DFT results

According to r2SCAN, Cu2MgSiS4 (space group Pmn21) has an average static dielectric constant of 8.0, an average polar optical phonon energy ħω_po of 47 meV and an average phonon energy ⟨ħω⟩ of 30 meV.
At the r²SCAN+rVV10 level, Li(NH3)I (space group Cmc21) (remark: without LO-TO splitting) shows a highest-frequency Γ mode without LO–TO splitting of 3527 cm⁻¹.